DFT results

Calculations on the first transition state in the aqueous cleavage of the Si-C bond of Si(OH)3-CH2F (a cluster model of a low-k film, as made or after a plasma) by acid hydrolysis with H3O⁺ (3 further explicit waters, etchant at 1 mol/L, associative path; at this point: Si-O forms) with B3LYP-D4/C-PCM yield a Si(central)–C(leaving) bond length of 1.883 angstrom, an absolute value of the imaginary frequency of 97 cm^-1, a forming Si–O bond distance of 2.405 angstrom and a ∠(forming bond, bond to LG) of 76 degrees. Calculations on the transition state for the gas-phase ligand-exchange reaction SiH(CH2CH3)(CH3)2 + Zn(C2H5)2 → SiH(CH2CH3)2(CH3) + Zn(C2H5)(CH3) (on the S = 0 spin surface) with ωB97X-D3(BJ) yield a length of the Si-C bond being cleaved of 2.16 angstrom, a Mayer bond order of the breaking Si–C bond of 0.63, a length of the Zn-C bond being cleaved of 2.12 angstrom, a Mayer bond order of the breaking Zn–C bond of 0.53, a forming Si–C bond length of 2.20 angstrom and a Mayer bond order of the forming Si-C bond of 0.56. Calculations on the gas-phase reaction Ru(cyclo[CHCHCHCHN])(EtCp) + Si(OH)3(Si(OH)3) → Ru(cyclo[CHCHCHCHN])(Si(OH)3) + Si(OH)3(cyclo[C(CH2CH3)CHCHCHCH]) (second reactant: a molecular model of an oxygen vacancy, which is an Si-Si bond; surface modeled: silica) with ωB97X-D3(BJ) (remark: the new group bends back onto the metal, which a surface may not allow) yield a r_Si–C (new bond in product 2) of 1.89 angstrom, a Mayer bond order of the new Si-C bond in the second product of 0.88 and a Hirshfeld charge on Si in the second product of 0.51 e. With ωB97X-D3(BJ), we obtain for the gas-phase proton-transfer reaction SiH(CH3)3 + PH3 → CH3SiH(CH3)PH2 + CH4 an internuclear separation of the reacting Si–C bond in the first reactant of 1.87 angstrom, a MBO of the reacting Si–C bond in reactant 1 of 1.11, a Si Hirshfeld charge (first reactant) of 0.36 e, a H–P interatomic distance for the bond undergoing reaction in the second reactant of 1.42 angstrom and a MBO(H–P) for the reacting bond in the second reactant of 0.98. With B3LYP-D4/C-PCM, we obtain for the intermediate in the aqueous cleavage of the Si-C bond of Si(OH)2F-CH2SiH3 (a cluster model of SiC or SiCO) by H3PO4 (3 further explicit waters, etchant at 1 mol/L, associative path; at this point: adduct) a Si(central)–C(leaving) bond length of 1.863 angstrom. Calculations on the insertion reaction Si(CH3)4 + SiF2 → CH3Si(CH3)2SiF2CH3 in the gas phase with ωB97X-D3(BJ) yield a Si–C distance in the product (broken bond) of 3.57 angstrom, a Mayer's bond order for the ruptured silicon-carbon bond in the reaction product of 0.00, a Si-Si distance (new bond in the product) of 2.33 Å, a Si-Si Mayer bond order (new bond in the product) of 0.90, a length of the newly formed Si–C bond in the product of 1.85 angstrom and a Mayer's bond order for the new silicon-carbon bond in the reaction product of 1.13. Calculations on the gas-phase proton-transfer reaction SiHF(CH3)2 + HF → SiHF2CH3 + CH4 with ωB97X-D3(BJ) yield an internuclear separation of the reacting Si–C bond in the first reactant of 1.86 angstrom, a MBO of the reacting Si–C bond in reactant 1 of 1.12, a Si Hirshfeld charge (first reactant) of 0.44 e, a H–F interatomic distance for the bond undergoing reaction in the second reactant of 0.93 angstrom and a MBO(H–F) for the reacting bond in the second reactant of 0.97. Calculations on the Si_Mo-C_i pair in Mo in Im-3m, #229 (108-atom host supercell) with r2SCAN yield a Si–C interatomic distance (most energetically favourable geometry identified) of 1.82 angstrom. Calculations on the second transition state in the aqueous cleavage of the Si-C bond of SiF3-CH3 (a cluster model of a low-k organosilicate) by water (1 further explicit water, in pure water, associative path; at this point: Si-C breaks and 2 H transfers) with B3LYP-D4/C-PCM yield a Si(central)–C(leaving) bond length of 2.012 angstrom and an absolute value of the imaginary frequency of 1224 cm^-1. Calculations on the transition state for the gas-phase ligand-exchange reaction Mo(CH2CHCH2)4 + SiH2Cl2 → Mo(CH2CHCH2)3Cl + SiH2ClCH2CHCH2 (on the S = 0 spin surface) with ωB97X-D3(BJ) yield a forming Si–C bond length of 1.92 angstrom and a Mayer bond order of the forming Si-C bond of 0.94. Calculations on the first transition state in the aqueous cleavage of the Si-C bond of Si(OH)3-CH2Si(OH)3 (a cluster model of SiC or SiCO) by water (3 further explicit waters, in pure water, associative path; at this point: Si-O forms and 2 H transfers) with B3LYP-D4/C-PCM yield a Si(central)–C(leaving) bond length of 1.898 angstrom, an absolute value of the imaginary frequency of 616 cm^-1, a forming Si–O bond distance of 1.820 angstrom and a ∠(forming bond, bond to LG) of 92 degrees. Calculations on the third transition state in the aqueous cleavage of the Si-C bond of SiF3-CH2OH (a cluster model of a low-k film, as made or after a plasma) by HF2⁻ (3 further explicit waters, etchant at 1 mol/L, associative path; at this point: Si-C breaks and H transfer) with B3LYP-D4/C-PCM yield a Si(central)–C(leaving) bond length of 2.268 angstrom and an absolute value of the imaginary frequency of 1382 cm^-1. With ωB97X-D3(BJ), we obtain for the transition state of the gas-phase ligand exchange Si(CH3)4 + GeH4 → SiH(CH3)3 + GeH3CH3 (singlet path) a length of the Si-C bond being cleaved of 2.37 angstrom, a Mayer bond order of the breaking Si–C bond of 0.45, a length of the Ge-H bond being cleaved of 1.68 angstrom, a Mayer bond order of the breaking Ge–H bond of 0.43, a forming Si–H bond length of 1.63 angstrom and a Mayer bond order of the forming Si-H bond of 0.45. Calculations on the transition state of the gas-phase ligand exchange Sn(CH3)4 + Si(CH3)3(N(CH3)2) → Sn(N(CH3)2)(CH3)3 + Si(CH3)4 (on the S = 0 spin surface) with ωB97X-D3(BJ) yield a forming Si–C bond length of 2.30 angstrom and a Mayer bond order of the forming Si-C bond of 0.58. With ωB97X-D3(BJ), we obtain for the product complex of the gas-phase silylation Pt(CH3)2(cod) + Si2Cl6 → Pt(SiCl3)(CH3)(cod) + SiCl3CH3 (singlet; cod: 1,5-cyclooctadiene) a distance between the Si and C atoms that become bonded in the reaction of 1.83 angstrom and a Mayer bond order (MBO) of the Si–C bond created during the reaction of 1.20.